Within HSE06+D3(BJ), C12H8AgN5O3 [C2] is found to have a computed min. direct gap of 3.330 eV and a directionally averaged hole effective mass (harmonic mean) of 4.119 m₀.
Within PBEsol, Ti5Al2C3 [R-3m] ((11-20)-plane biaxial strain: +2%, cell clamped out of plane) is found to have a N(E) within ~0.2 eV of EF of 0.341 states/eV per atom, an energy difference ΔE with respect to the unstrained lattice of 11.89 meV per atom and a mean biaxial stress (tension positive) of 7.082 GPa.